Relaxed structures from a DFT study of these cases:
- MoCl5 adsorbed on a full inhibitor layer of FC6H4NH2 (bound by FC6H4NH2 → C6H5NF* + ½ H2; 2.7 per nm²) on bare W(110)
- the reaction [C6H5FN]* + MoCl5 → Cl* + [C6H5FN]MoCl4* at a full inhibitor layer of FC6H4NH2 (bound by FC6H4NH2 → C6H5NF* + ½ H2; 2.7 per nm²) on bare W(110)
- the reaction MoCl5 → MoCl5* (between the inhibitors) at a full inhibitor layer of FC6H4NH2 (bound by FC6H4NH2 → C6H5NF* + ½ H2; 2.7 per nm²) on bare W(110)
- MoCl5 adsorbed on a full inhibitor layer of FC6H4NH2 (bound by FC6H4NH2 → C6H5NF* + ½ H2; 2.7 per nm²), less one molecule per cell, on bare W(110)
- the reaction MoCl5 → MoCl4* + Cl* at a full inhibitor layer of FC6H4NH2 (bound by FC6H4NH2 → C6H5NF* + ½ H2; 2.7 per nm²), less one molecule per cell, on bare W(110)

They can include metastable forms and reference structures, such as a clean host or a free molecule. Learned potentials proposed many of the starting structures, and made any amorphous part.

A slab (C18Cl5F3H15MoN3W84, net moment 0.7 μB), relaxed in r2SCAN+rVV10 with the first 42 atoms held:
129
Lattice="12.9382 0 0 -5.9863 11.47 0 0 0 25" pbc="T T F"
W 3.862 0.273 6
W 11.586 0.819 6
W 6.373 1.365 6
W 1.159 1.912 6
W 8.883 2.458 6
W 3.669 3.004 6
W -1.545 3.55 6
W 6.179 4.096 6
W 0.965 4.643 6
W 8.69 5.189 6
W 3.476 5.735 6
W -1.738 6.281 6
W 5.986 6.827 6
W 0.772 7.374 6
W 8.497 7.92 6
W 3.283 8.466 6
W -1.931 9.012 6
W 5.793 9.558 6
W 0.579 10.104 6
W -4.635 10.651 6
W 3.09 11.197 6
W 0 0 8.235
W 7.724 0.546 8.235
W 2.51 1.092 8.235
W 10.235 1.639 8.235
W 5.021 2.185 8.235
W -0.193 2.731 8.235
W 7.531 3.277 8.235
W 2.317 3.823 8.235
W 10.042 4.37 8.235
W 4.828 4.916 8.235
W -0.386 5.462 8.235
W 7.338 6.008 8.235
W 2.124 6.554 8.235
W -3.09 7.101 8.235
W 4.635 7.647 8.235
W -0.579 8.193 8.235
W 7.145 8.739 8.235
W 1.931 9.285 8.235
W -3.283 9.832 8.235
W 4.441 10.378 8.235
W -0.772 10.924 8.235
W 3.832 0.284 10.423
W 3.68 3.005 10.44
W 6.007 6.824 10.446
W 8.528 7.926 10.449
W 3.28 8.456 10.442
W -1.922 9.04 10.443
W 11.581 0.808 10.479
W 6.38 1.371 10.493
W 1.147 1.9 10.481
W 8.866 2.462 10.513
W -1.565 3.55 10.502
W 6.177 4.105 10.45
W 0.951 4.646 10.468
W 8.677 5.185 10.457
W 3.468 5.744 10.457
W -1.748 6.289 10.496
W 0.768 7.354 10.478
W 5.801 9.563 10.468
W 0.609 10.095 10.481
W -4.638 10.655 10.459
W 3.085 11.194 10.501
W 2.479 1.121 12.626
W 5.017 2.208 12.57
W 2.311 3.817 12.618
W 4.845 4.929 12.596
W 7.377 6.065 12.579
W -3.045 7.127 12.609
W 7.214 8.726 12.645
W 1.939 9.249 12.621
W -0.812 11.067 12.603
W 10.28 1.522 12.704
W -0.222 2.776 12.699
W 4.62 7.552 12.67
W -0.592 8.293 12.733
W -3.263 9.856 12.725
W 4.525 10.251 12.733
W 7.806 0.52 12.848
W 7.55 3.218 12.763
W 9.935 4.388 12.794
W -0.461 5.533 12.756
W 2.086 6.493 12.759
W -5.938 11.456 12.776
N 1.459 10.309 14.376
C 6.497 7.551 14.509
C 0.06 10.03 14.546
Cl 5.51 3.666 14.566
C -2.174 11.006 14.642
C 8.682 3.613 14.711
C -0.746 11.218 14.744
C 9.174 1.162 14.79
C 8.157 2.203 14.758
Cl 2.568 2.498 14.845
C 11.041 2.816 14.762
N -0.479 2.856 14.824
Mo 0.964 4.388 14.834
H 7.03 6.639 14.846
C 5.059 7.447 14.774
C -1.878 8.541 14.754
C 4.328 8.703 14.785
C 7.162 8.798 14.818
C -2.76 9.704 14.843
C 6.412 10.031 14.79
C 10.551 1.499 14.895
C 10.112 3.932 14.9
C -0.439 8.71 14.873
C 4.959 10.004 14.88
N 7.045 11.267 14.875
H 3.213 0.321 15.082
Cl -0.771 5.869 15.193
Cl 2.197 6.484 15.19
H -2.321 7.655 15.208
H 3.334 8.626 15.205
H 1.988 10.236 15.245
H 8.897 0.268 15.327
H 5.644 0.584 15.303
H 11.268 0.781 15.255
H -0.152 2.012 15.299
H 8.05 4.28 15.29
H 8.099 8.763 15.332
H -4.967 11.154 15.274
H 0.191 8.022 15.418
H 4.513 10.682 15.598
H 10.322 4.667 15.659
F 7.255 2.012 15.812
F 4.813 6.53 15.772
F -3.5 9.705 16.052
Cl 1.102 4.087 17.224
